DFT results

ZnRhF6 (space group R-3, no. 148) | PBEsol (remark: without LO-TO splitting) | ω_max(Γ): 598 cm⁻¹